Simulation summary

When NaSrGeNbO6 in F-43m is calculated with MACE-MPA-0 (machine-learned potential), the longitudinal sound velocity v_l (polycrystalline) is 7.838 km s⁻¹, the v_t (polycrystal) is 4.570 km s⁻¹ and the Θ_D (elastic) is 659.4 K.

We ran r2SCAN meta-GGA on Zr2NiAs2 in P63/mmc and found that its bulk modulus B is 147 GPa.